## Mg impurity at the coincidence-matched Cu(111)/Ta(110) (bcc) heterointerface, most favourable solute site, one atom per 0.78 nm² of interface, 14:10 surface-cell matching, twisted by 10.2°, Ta lattice strained 3.1% and -2.7%
r2SCAN results
remark: an idealized interface, with no sites tried inside the Ta
shortest Mg-Cu distance from the solute: 2.55 Å
Bader charge of the Mg solute: 1.58 e
Voronoi volume of the Mg solute: 12.7 Å³

## gas-phase ion-pair formation e⁻ + InMe2(CF3) → InMe(CF3)⁺ + CH3⁻ + e⁻
r2SCAN-D4//ωB97X-D3(BJ) results
remark: not checked against measurements
thermochemical threshold energy at 0 K: 9.34 eV

## wet-etch step in which aqueous HF2⁻ breaks the In-As bond of the InAs cluster model In(OH)2(H2O)-AsH2, 3 additional explicit water molecules, 1 M etchant, pathway in which the metal first binds the incoming group
PBE0-D3(BJ)/SMD//B3LYP-D4 results
remark: this method missed its lab check; includes the metal's uptake of water; the metal may hold too few waters
Gibbs energy of the reactant complex relative to the separated reactants (25 °C): -19.1 kJ/mol
Gibbs energy of the first transition state relative to the separated reactants (In-F forms, 25 °C): 5.6 kJ/mol
Gibbs energy of the first intermediate relative to the separated reactants (with the bond whole and a new group other than water on the metal, 25 °C): -20.7 kJ/mol
Gibbs energy of the second transition state relative to the separated reactants (H transfer, 25 °C): 61.1 kJ/mol
Gibbs energy of the second intermediate relative to the separated reactants (with the bond whole and a new group other than water on the metal, 25 °C): 35.9 kJ/mol
Gibbs energy of the third transition state relative to the separated reactants (In-F forms, 25 °C): 61.4 kJ/mol

## SrTiO3–BaTiO3 perovskite superlattice with (111) orientation, 2 and 2 cation planes in turn, stress-free, space group Cm, pseudocubic axes a ≤ b ≤ c
PBEsol results
remark: the same calculation in PBEsol on the r2SCAN+rVV10 structure missed its lab check
optical permittivity along a: 6.16
optical permittivity along b: 6.12
optical permittivity along c: 6.07

## Si(100)-(2×1):H with one H on each dimer atom, etch step (*Si)2SiF2 + H2O(g) → (*Si)SiF2(OH) + *SiH (H2O breaking the Si-Si back bond; once the site has reacted with 1 HF), 1.18 nm² surface cell
transition-state theory on RPBE//r2SCAN+rVV10 results
remark: r2SCAN+rVV10 missed its lab check on barriers
log10 of the rate of crossing the barrier in s⁻¹ (from the gas at 1 Torr, per free site, 25 °C): -22.9
log10 of the rate of crossing the barrier in s⁻¹ (from the gas at 1 Torr, per free site, 250 °C): -12.3
log10 of the rate of crossing the barrier in s⁻¹ (from the gas at 1 Torr, per free site, 600 °C): -6.6

## an isolated pair of neutral Co and Ir atoms, lowest electronic state found, the interaction energy over the bare nuclei's repulsion
scalar-relativistic r2SCAN results
remark: not checked against measurements
screening function (0.35 Å apart): 0.0868
screening function (0.4 Å apart): 0.0670
screening function (0.45 Å apart): 0.0527
screening function (0.5 Å apart): 0.0421
screening function (0.6 Å apart): 0.0270
screening function (0.7 Å apart): 0.0170

## additional titanium atom in the amorphous Ti42Si8N50 matrix, seeded in the largest open-volume sites and relaxed, site-averaged
RPBE on r2SCAN geometries results
remark: not checked against measurements; a learned potential made the glass
solution energy (against bulk Ti): -1.26 eV

## gaseous YHEt2, name: diethylhydridoyttrium
binary-encounter-Bethe (BEB) theory on Hartree-Fock orbitals with an ωB97M-V threshold results
remark: not checked against measurements; Hartree-Fock's electronic state may differ from DFT's
total electron-impact ionization cross section at 10 eV: 0.879 Å²
total electron-impact ionization cross section at 12 eV: 2.16 Å²
total electron-impact ionization cross section at 15 eV: 4.13 Å²
total electron-impact ionization cross section at 20 eV: 7.85 Å²
total electron-impact ionization cross section at 30 eV: 12.8 Å²
total electron-impact ionization cross section at 50 eV: 16.5 Å²

## beta-Si3N4 (space group P6_3/m, no. 176), silicon-on-nitrogen antisite defect, charge +1, on the N site with 3 Si at 1.73 Å, atom: Si with 1 N at 1.94 Å and 3 Si at 2.18 Å, part of the defect
r2SCAN ΔSCF results
remark: such values missed their lab check; the frozen core may make Si's shifts 10 to 20% too large
core-level Si 2p binding-energy shift (relative to the perfect crystal): -2.47 eV
initial-state part of the Si 2p shift (relative to the perfect crystal): -1.91 eV
final-state (screening) part of the Si 2p shift (relative to the perfect crystal): -0.56 eV

## bare W(110) surface, Cl atom (bonded to 3 W of the surface) of reacted SiMe3Cl (split into C3H9Si (on W) and Cl (on W)), areal coverage of 0.88 per square nanometer
r2SCAN ΔSCF on r2SCAN+rVV10 geometries results
remark: not checked against measurements; other products may be lower
core-level Cl 2p3/2 binding-energy shift (relative to Cl bonded to Si in gaseous SiMe3Cl, after adding the adsorbate-free surface's work function): -0.78 eV
initial-state part of the Cl 2p3/2 shift (relative to Cl bonded to Si in gaseous SiMe3Cl, after adding the adsorbate-free surface's work function): 2.49 eV
final-state (screening) part of the Cl 2p3/2 shift (relative to Cl bonded to Si in gaseous SiMe3Cl, after adding the adsorbate-free surface's work function): -3.27 eV

## wurtzite AlN (space group P63mc), Ga migration by the interstitial mechanism, path: the lowest for long-range travel within one plane, charge +3
HSE06 results
remark: a rival form or path lies close; not checked against measurements
migration volume (positive if pressure raises the barrier): 5.6 Å³
slope of the migration barrier with tensile biaxial strain in the (001) plane: -31 meV/%
slope of the migration barrier with tensile strain under uniaxial stress along [100] (minimum over orientations): -34 meV/%
slope of the migration barrier with tensile strain under uniaxial stress along [100] (maximum over orientations): 22 meV/%

## clean C54-TiSi2(001), surface Ti atom (bonded to H and 8 Si, and to Si of the adsorbate; 0.1 Å below the adsorbate-free surface's top heavy atom; one of 2 alike) beside reacted Si2H6 (split into 2 × SiH3 (on Si and Ti)), areal coverage of 0.64 per square nanometer
PBEsol ΔSCF on r2SCAN+rVV10 geometries results
remark: its lab check passed, but had no case like this; the thin slab distorts; the surface is metastable, as it has a lower form; other products may be lower
core-level Ti 2p3/2 binding-energy shift (relative to the substrate's own line): 0.27 eV

## Sb in place of one Si atom 5.1 Å below the Si-terminated PtSi(011) surface, axes b < a < c
rev-vdW-DF2 results
height of Sb above the clean surface's top atoms: -5.05 Å
displacement of Sb from the lattice site: 0.07 Å
distance from Sb to the nearest Pt: 2.62 Å
distance from Sb to the nearest Si: 3.04 Å
Bader charge of Sb: 0.75 e
largest displacement of a host atom: 0.27 Å

## interstitial N at the coincidence interface of NiAl(110) with two sheets of graphene, area per solute 1.04 nm², commensurate at 9:20 surface cells, twist angle of 30°, in-plane strains of 0.8% and -1.2% in the graphene
r2SCAN+rVV10 results
remark: the same calculation in r2SCAN missed its lab check; an idealized interface, with no sites tried inside the graphene
Rice-Wang change in the work of separation per solute atom (negative if embrittling) (solute on the NiAl fracture surface): 0.05 eV
change in the work of separation per area (solute on the NiAl fracture surface): 0.01 J/m²

## monoclinic Ga2O3, cobalt-for-gallium substitution, charge +1, spin 1/2, on the Ga site with 6 O at a mean 2.00 Å, about Cs symmetry, nucleus: O with 1 Co at 1.90 Å and 3 Ga at 1.90 to 2.13 Å, 1.9 Å from the atom with the most spin
HSE06 results
net p spin on the atom (in its PAW sphere): -0.032 electrons

## one additional H atom incorporated in an amorphous Ti35Al15N50 matrix, average over simulation cells, without tunneling correction
RPBE + harmonic transition-state theory on rescaled r2SCAN geometries and vibrations results
remark: not checked against measurements; one hop may have a higher saddle; for H in metallic glasses such barriers are mostly above the measured ones; a learned potential made the glass; may be off by several orders of magnitude
log10 of the diffusivity in m²/s (25 °C): -36.7
log10 of the diffusivity in m²/s (100 °C): -30.6
log10 of the diffusivity in m²/s (400 °C): -19.7